First-principles data

- Rb2LiRhBr6(10-10) slab (P-3m1, #164), slab thickness = 12.6 Å: HSE12s+SOC E_vac − E_VBM 6.5 eV
- La4Si2Sb (I-42d, #122), copper dopant on a silicon site, 1 out of 8: HSE06 electronic density of states near the Fermi level (within about 0.4 eV) 0.612 states/eV per atom
- delafossite LaCuO2 (R-3m), Eu substituting for La, 1 in 8: MACE-MPA-0 (machine-learned potential) substitution energy E_sub 1.8 eV
- In4Al3As4Sb3 (Cm, #8), neutral indium monovacancy (next to 3 As and 1 Sb), 42-atom cell, μi = μi(pure element): r2SCAN+D3(BJ) (remark: doubtful) formation energy E_f 1.9 eV
- ZrV2O7 (Pa-3, #205): HSE06 computed maximum bandgap in the neighbourhood of the Fermi energy 4.051 eV, computed highest occupied to lowest unoccupied eigenvalue gap 4.051 eV; vs expt.: optical gap = 2.05 eV (ceramic, 298 K, UV-vis absorption)
- MoSCl3 (P-1), As substituting for S, 1 in 8: N12 net spin magnetic moment per cell 7.002 μ_B, highest spin moment of any atom 0.793 μ_B
- Zr2TaGe2 (P4/mbm), (100) surface, 10.4 Å film: r2SCAN+SOC surface formation energy 2.5 J/m^2
- HfTaTi2Se8 (C2/m, #12), freestanding sheet, N = 2 layers: LDA computed bandgap energy 0.0 eV